DFT results

r2SCAN+rVV10 predicts that Pca2₁ ZrO<sub>2</sub> with 3.12% Sc on cation sites and 1.56% F on anion sites (unstressed, one Zr<sub>31</sub>ScO<sub>63</sub>F SQS, uniform polarization inversion, polar → tetragonal → reversed polar) (remark: this method missed its lab check; real films switch at far lower fields) has an intrinsic coercive field from the maximum slope of the switching path, forward of 11.4 MV/cm and an intrinsic coercive field for backward switching, from the steepest slope of the energy path of 10.6 MV/cm.